Calculated properties

| Formula | Space group | Method | Remark | Result |
|---|---|---|---|---|
| Mn6 Mo1 Ti5 | Immm, No. 71 | DFT-HSE06 | doubtful: it includes the strain energy of another functional's geometry | formation energy 0.56 eV/atom |
| CoWP2 | P63/mmc | DFT-r2SCAN | - | lattice constant a 3.289 Å; lattice constant c 11.16 Å |